Formula & Space group & System & experimental value & Theory & Result \\
\hline
dipotassium nickel tetrafluoride & I4/mmm & - & ordered moment 2 μB (K2NiF4 type, for Ni) & r2SCAN meta-GGA & highest spin moment of any atom 1.786 μ_B \\
W3VCN3 & P3m1 & - & - & DFT (PBE) & mean density of states in a window of roughly ±0.2 eV centred on E_F 0.437 states/eV per atom \\
InAlPAs & R3m & biaxially strained by -0.8% in the (11-20) plane & - & DFT (PBE) & electron effective mass 0.08 mₑ \\
Ga4Ni5Ge & Cmcm & - & - & DFT (PBE) & magnetic moment 0.00 μ_B/atom \\